r²SCAN50 predicts that a neutral vacancy on the gallium sublattice in ordered Ga0.2Al0.8N (Cm, monoclinic) (periodic cell with 50 atoms) has a computed electronic gap between occupied and empty levels of 3.615 eV, a total magnetization of the cell of 3 Bohr magnetons and a max. atomic spin moment ms of 0.618 Bohr magnetons.
r2SCAN predicts that NbRhCuIn (F-43m, cubic) has a computed electronic gap between occupied and empty levels of 0.064 eV.
HLE16 gives a sheet of ZrTiI4 a computed electronic gap between occupied and empty levels of 0.212 eV.
mBEEF predicts that an iodine atom occupying a selenium lattice site (site 2 of 4) in KAsSe2 (Cc, monoclinic) (on 1 of 16 sublattice sites) has a computed electronic gap between occupied and empty levels of 0.622 eV.
r2SCAN predicts that a tin atom occupying an antimony lattice site (site 2 of 3) in Al4B2As3Sb3 (Cm, monoclinic) (on 1 of 9 sublattice sites) has a computed electronic gap between occupied and empty levels of 0.000 eV.
DD-r²SCANH predicts that a neutral Ge vacancy (site 2 of 2) in ZrTiGe2O8 (P2) (24-atom cell) has a computed electronic gap between occupied and empty levels of 0.000 eV, a total magnetization of the cell of 4 Bohr magnetons and a max. atomic spin moment ms of 0.713 Bohr magnetons.
r²SCAN+D3(BJ) gives a sulfur atom occupying an oxygen lattice site (next to 1 Se and 2 V) in H2VSeO5 (P-1, triclinic) (on 1 of 20 sublattice sites) a computed electronic gap between occupied and empty levels of 1.437 eV.
r2SCAN predicts that Ga4Al2As3Sb3 (P3m1, trigonal) has a computed electronic gap between occupied and empty levels of 0.028 eV.
r2SCAN predicts that P substituting for C in Nb3Al2C (P4132) (1 in 4) has a computed electronic gap between occupied and empty levels of 0.000 eV.
PBEsol predicts that Si substituting for As (site 5 of 5) in In6AlP2As5 (R3m) (6.67% Si) has a computed electronic gap between occupied and empty levels of 0.000 eV.
DD-r²SCANH gives an iron atom occupying a magnesium lattice site in LiNbO3-type magnesium titanate (on 1 of 8 sublattice sites) a computed electronic gap between occupied and empty levels of 2.657 eV, a total magnetization of the cell of 4 Bohr magnetons and a max. atomic spin moment ms of 3.631 Bohr magnetons.
HSE06 gives a neutral vacancy on the strontium sublattice in SrAuBi (P6_3/mmc, hexagonal) (periodic cell with 24 atoms) a computed electronic gap between occupied and empty levels of 0.000 eV.
BEEF-vdW predicts that a neutral silicon self-interstitial in ordered Sn0.0625Ge0.1875Si0.75 (Cm, monoclinic) (periodic cell with 48 atoms) has a computed electronic gap between occupied and empty levels of 0.070 eV.
BLYP predicts that Ir substituting for Ru in B20 RuGe (P213) (1 in 16) has a computed electronic gap between occupied and empty levels of 0.000 eV.
DD-PBE0 predicts that In substituting for Sn in SnWO5 (C2) (1 in 4) has a computed electronic gap between occupied and empty levels of 2.089 eV, a total magnetization of the cell of 1 Bohr magnetons and a max. atomic spin moment ms of 0.743 Bohr magnetons.
rev-vdW-DF2 gives a neutral Sn vacancy in Si5Ge4Sn (C2) (40-atom cell) a computed electronic gap between occupied and empty levels of 0.000 eV.
rev-vdW-DF2 gives a neutral phosphorus self-interstitial in ordered AlP0.8Sb0.2 (Cm, monoclinic) (periodic cell with 30 atoms) a computed electronic gap between occupied and empty levels of 0.000 eV.
LDA gives a neutral aluminum-on-arsenic antisite defect (site 1 of 4) in GaAl6As7 (I-4m2, tetragonal) (periodic cell with 28 atoms) a computed electronic gap between occupied and empty levels of 0.000 eV.
HSE06 gives a manganese atom occupying a vanadium lattice site in a sheet of VTe4 (on 1 of 4 sublattice sites) (remark: doubtful: the moment doesn't fit the electron count, so bands are partly filled on this k-mesh) a computed electronic gap between occupied and empty levels of 0.000 eV, a total magnetization of the cell of 7 Bohr magnetons and a max. atomic spin moment ms of 4.486 Bohr magnetons.
HSE12 gives a neutral O vacancy (site 3 of 3) in Sr3IrO6 (P21/c) (40-atom cell) (remark: not the ground state) a computed electronic gap between occupied and empty levels of 0.780 eV, a total magnetization of the cell of 10 Bohr magnetons and a max. atomic spin moment ms of 1.525 Bohr magnetons.
vdW-DF-cx predicts that a germanium atom occupying a gallium lattice site (site 3 of 4) in ordered GaTe0.5Se0.5 (P-1, triclinic) (on 1 of 16 sublattice sites) has a computed electronic gap between occupied and empty levels of 0.000 eV.
SG4 predicts that AuCuIn2Te4 (I-42m) has a computed electronic gap between occupied and empty levels of 0.000 eV.
HSE06 gives a palladium atom occupying a magnesium lattice site in layered hexagonal MgMoN2 (on 1 of 8 sublattice sites) (remark: doubtful: the run may have ended in a false, metastable or unconverged electronic or spin state) a computed electronic gap between occupied and empty levels of 0.065 eV.
PBEsol gives Sn3Ge4Se2Te5 (Cm, monoclinic) a computed electronic gap between occupied and empty levels of 0.095 eV.
HSE06 gives a vanadium atom occupying a germanium lattice site in α-PbO2-type germanium dioxide (on 1 of 8 sublattice sites) a computed electronic gap between occupied and empty levels of 2.823 eV, a total magnetization of the cell of 1 Bohr magnetons and a max. atomic spin moment ms of 0.852 Bohr magnetons.
PBEsol gives a neutral vacancy on the indium sublattice (site 6 of 6) in ordered In0.75Ga0.125Al0.125N (Cm, monoclinic) (periodic cell with 32 atoms) a computed electronic gap between occupied and empty levels of 0.000 eV.
PBEsol predicts that a neutral vacancy on the boron sublattice in InAl2BAs4 (R3m, rhombohedral) (periodic cell with 32 atoms) has a computed electronic gap between occupied and empty levels of 0.000 eV.
HSE06 predicts that a neutral H interstitial in ScVCr2O6 (R3) (40-atom cell) has a computed electronic gap between occupied and empty levels of 0.449 eV, a total magnetization of the cell of 15 Bohr magnetons and a max. atomic spin moment ms of 2.576 Bohr magnetons.
HSE06 gives a barium atom occupying a tantalum lattice site in LiNbO3-type lithium tantalate (on 1 of 8 sublattice sites) a computed electronic gap between occupied and empty levels of 2.434 eV, a total magnetization of the cell of 3 Bohr magnetons and a max. atomic spin moment ms of 0.605 Bohr magnetons.
DSH gives kaliochalcite (KH3Cu2S2O10) a computed electronic gap between occupied and empty levels of 8.351 eV and a max. atomic spin moment ms of 0.877 Bohr magnetons.
DD-r²SCANH predicts that a neutral F interstitial in KCdBiCl6 (P312) (27-atom cell) has a computed electronic gap between occupied and empty levels of 4.152 eV, a total magnetization of the cell of 1 Bohr magnetons and a max. atomic spin moment ms of 0.419 Bohr magnetons.
PBEsol predicts that CaMn2SnO6 (R3, rhombohedral) has a computed electronic gap between occupied and empty levels of 0.091 eV.